DFT results

Al5InPAs5 [R3] was studied in PET-OMAD-S+D3(BJ) (machine-learned potential), where its bulk modulus equals 72 GPa. Zr2Co2Au [P4/mbm] was studied in EAM (force field) (remark: doubtful: it relaxed to a cell whose proportions differ from the given one's by over 8%), where its bulk modulus equals 150 GPa. ordered In0.4Ga0.6As0.2Sb0.8 [R3m] was studied in PBEsol, where its bulk modulus equals 50 GPa. MnCo4Ni4 [I4/mmm] was studied in PET-OMat-S (machine-learned potential), where its bulk modulus equals 164 GPa.